First-principles data

- MgNbPd₆ (space group No. 123), point defect Sc_Nb, 1 in 4: r2SCAN density of electronic states g(E) within roughly 0.4 eV on either side of the Fermi level 0.609 states/eV per atom